Calculated properties

## Ag$_{2}$MgSnS$_{4}$ (I-4)
r2SCAN results
slope of E$_{g}$ versus pressure: 22.9 meV/GPa
theoretical band gap volume deformation potential: -1.30 eV
theoretical direct-gap volume deformation potential a$_{V}$: -1.30 eV
incompressibility K: 56.7 GPa

## Sc$_{2}$Pt$_{12}$Ge$_{7}$ (P-6)
r2SCAN results
nearest-neighbour Pt–Ge distance: 2.39 Å
nearest-neighbour Sc–Pt distance: 3.01 Å

## pyrochlore Gd$_{2}$Ge$_{2}$O$_{7}$
r2SCAN results
formation enthalpy: -2.77 eV/atom

## InAsS$_{3}$ (Cmc2$_{1}$)
r2SCAN+rVV10 results
slope of E$_{g}$ versus pressure: -50.8 meV/GPa
theoretical band gap volume deformation potential: 1.65 eV
theoretical direct-gap volume deformation potential a$_{V}$: 1.74 eV
incompressibility K: 32.5 GPa

## KInGeO$_{4}$ (P2$_{1}$/m)
r2SCAN results
convex hull distance ΔE$_{hull}$: 90 meV/atom
crystal binding energy relative to isolated atoms: 4.45 eV/atom
volumetric mass density: 4.42 g cm⁻³

## KPdSb$_{2}$ (R3m)
r2SCAN+rVV10 results
(ρλ)_max (worst transport axis): 242 ×10⁻¹⁶ Ω m²

## MgCu$_{4}$Si$_{2}$ (R-3m)
r2SCAN results
volume-specific absorption cross-section σ$_{abs}$/V of a small sphere in H₂O (400–700 nm): 16 μm²/μm³
volume-specific absorption cross-section σ$_{abs}$/V of a small sphere in H₂O (700–1350 nm): 8.3 μm²/μm³

## Sc$_{4}$Ru$_{2}$CuIn (R-3m)
r2SCAN results
CIELAB lightness L*: 73
a* (CIELAB colour): -5
colour coordinate b*: 1
CIELAB chroma: 5

## MnCu$_{5}$Au$_{4}$ (C2/m)
r2SCAN results
absolute local spin moment on Mn including SOC: 4.13 μB

## SmBS$_{3}$ (Pna2$_{1}$)
r2SCAN results
C$_{44}$: 42.8 GPa
C$_{55}$: 39.8 GPa
C$_{66}$: 33.4 GPa

## Sn5SbSe4 (I4/m)
r2SCAN+rVV10 results
Sn 5s partial density of states at the Fermi level per eV per Sn atom: 0.13
Sn 5p partial density of states at the Fermi level per eV per Sn atom: 0.16
Sb 5s partial density of states at the Fermi level per eV per Sb atom: 0.032
Sb 5p partial density of states at the Fermi level per eV per Sb atom: 0.54
Se 4p partial density of states at the Fermi level per eV per Se atom: 0.23

## eta-Nb$_{3}$Fe$_{3}$N (Fd-3m)
r2SCAN results
remark: metallic, and in good metals electrons carry most of the heat
ratio of bulk modulus to shear modulus: 1.88
speed of longitudinal sound waves: 6.75 km s⁻¹
shear-wave speed c$_{s}$: 3.77 km s⁻¹
average sound speed v$_{avg}$: 4.20 km s⁻¹
Debye temperature θ$_{D}$: 526 K
minimum lattice thermal conductivity: 1.4 W/mK